Computed values

We ran r²SCAN on SiB2O5 (C2221) and found that its mass density is 1.96 g/cc, its signed distance to the hull of all other phases (positive above) is 53 meV per atom and its cohesion energy is 6.58 eV per atom.

When orthorhombic Sc6Ag5(123) surface (Immm) is calculated with r²SCAN, the specific surface energy is 1.19 J/m².

When cubic TiV2O7 (Pa-3) is calculated with r2SCAN+U, the atomic volume is 15.8 Å³/atom.

When rutile tantalum dioxide (P42/mnm) is calculated with r²SCAN, the net magnetic moment μ is 0.00 μ_B/atom.

We ran r2SCAN's bands fitted to HSE06's (with spin-orbit coupling) on rhombohedral ordered Sn0.5Ge0.5Se (R3m) (temperature: 900, bands: hse06, carriers: electrons, doping: 19) and found that its Eg of the adopted band structure in HSE06 with spin-orbit interaction is 0.69 eV.

When hexagonal Ti5GeN4 (P63/mmc) is calculated with r²SCAN, the spectral width of the hyperbolic region is 0.00 eV, the chroma C* is 13, the lightness index L* is 84, the CIELAB a* is -1, the colour coordinate b* is 13 and the lowest plasma energy Ep over electric-field directions is 3.25 eV.

We ran r²SCAN on orthorhombic ordered Hf0.5Zr0.5Os (Amm2) and found that its net magnetic moment μ is 0.00 μ_B/atom.

We ran strained cells' stresses (r2SCAN) on AgCu2TaSe4 (P-42m) (temperature: 600, bands: hse06, carriers: holes, doping: 19) and found that its AMSET input longitudinal modulus is 55 GPa.